crystal & space group & system & functional & remark & result \\
\hline
CsTiS2 & R3m & - & rVV10 & - & heat of formation -1.43 eV per atom \\
Br1 Cl2 Rb1 & R-3m & (0001) in-plane biaxial strain of +2%, no out-of-plane cell relaxation & r²SCAN & - & CBM effective mass 1.16 m_0 \\
Au1 Cu1 I6 K2 & I4/mmm & - & r²SCAN & doubtful: two programs disagree under PBEsol & theoretical band-gap energy 0.67 eV \\
Ga1 Mn8 & I4/mmm & - & MACE-MPA-0 (machine-learned potential) & - & c44 105.5 GPa; ν_VRH 0.356; isotropic aggregate V_P 4.813 km/s; transverse elastic wave velocity in the polycrystal 2.276 km/s; Debye temperature (elastic) 337.1 K \\
Fe1 Ti2 & I4/mmm & - & optB88-vdW & doubtful: it includes the strain energy of another functional's geometry & heat of formation -0.30 eV per atom \\
La2Ag3AlSn4 & P-4m2 & - & PET-OMAD-S (machine-learned potential) & - & cell volume per atom 23.8 Å3/atom \\
Ni4 Pd3 & I4/mmm & - & r²SCAN & - & transverse elastic wave velocity in the polycrystal 2.656 km/s; Debye temperature (elastic) 381.8 K \\
ZnCoC4N4Se4 & I-4 & - & MACE-MPA-0 (machine-learned potential) & - & bulk modulus B_0 6 GPa \\
double perovskite Sr2AlTaO6 & - & (110) in-plane biaxial strain of +1.5%, no out-of-plane cell relaxation & r²SCAN & doubtful & harmonic mean of the directional hole effective masses 1.166 m_0 \\
Ge2 Sb2 Se5 & Cm & uniaxially strained by +1% along [100] & evGW0@r²SCAN & - & theoretical lowest direct bandgap 0.182 eV \\
Co3 Fe1 Mn1 Ni2 Pt1 & P2/m & (001) in-plane biaxial strain of +3.6%, no out-of-plane cell relaxation & r²SCAN & - & net magnetic moment μ 1.76 μ_B/atom \\
F3 Ge3 O4 Sb1 & R3 & - & optPBE-vdW & - & heat of formation -1.66 eV per atom \\
Ga2 Ge1 Mn5 & I-4m2 & - & PET-OMat-S (machine-learned potential) & not the ground state & heat of formation -0.12 eV per atom \\
Ga1 Ge3 Mn4 & R3 & (10-10) in-plane biaxial strain of +3.6%, no out-of-plane cell relaxation & PBEsol & - & net magnetic moment μ 1.00 μ_B/atom \\
Ba1 Cd1 Na1 Sb1 & F-43m & - & r²SCAN & - & CBM effective mass 0.19 m_0 \\
B1 Sb2 Sc4 & I4/mmm & - & SevenNet-0 (machine-learned potential) & - & Voigt–Reuss–Hill shear modulus 29.30 GPa; VRH Young's modulus 77.70 GPa; c11 126.4 GPa; c12 34.90 GPa; c13 51.92 GPa; c33 144.3 GPa \\
Ca2 O6 Ru1 Zn1 & I4/m & - & PBEsol & - & cell volume per atom 11.3 Å3/atom \\
Au1 Cd1 Y4 Zn2 & Pmm2 & (100) biaxial strain, ε = +0.75% & PBEsol & - & mean density of states in a window of roughly ±0.2 eV centred on E_F 0.903 states/eV per atom; energy difference ΔE with respect to the unstrained lattice 0.650 meV atom⁻¹; avg. in-plane stress (+ = tension) 0.663 GPa \\
Cd2SnZn2Te5 & Cm & Cm order with 53% unlike pairs & PET-MAD-S 1.6 (machine-learned potential) & - & cell volume per atom 33.8 Å3/atom \\
Hg1 Mg1 Zr1 & P4/nmm & - & LDA & - & heat of formation -0.26 eV per atom \\
C16H4Cl4N4 & P-1 & +1% biaxial strain in the (001) plane, other dimensions held & HSE06+D3(BJ) & - & theoretical lowest direct bandgap 2.386 eV; harmonic mean of the directional hole effective masses 1.439 m_0; energy difference ΔE with respect to the unstrained lattice 0.252 meV atom⁻¹; avg. in-plane stress (+ = tension) 0.295 GPa \\
Au1 I4 Tl1 & C2/m & - & rev-vdW-DF2 & doubtful: the gap is so narrow that the bands may be inverted & CBM effective mass 0.33 m_0 \\
Nb2 O11 Sr1 Ta2 & Cm & - & HSE06 & - & theoretical band-gap energy 4.78 eV \\
CrTi2HfN4 & R3m & - & PBEsol & - & mean density of states in a window of roughly ±0.2 eV centred on E_F 0.331 states/eV per atom; spin polarization around the Fermi energy -21.67 %; maximum site-projected spin moment 2.109 Bohr magnetons \\